{"compound": "MnAlO3", "space_group": "P-1", "system": "N substituting for O (site 2 of 3), 1 in 18", "method": "PBE", "net spin magnetic moment per cell [μB]": 1, "largest single-site spin moment (m_max) [μB]": 3.092}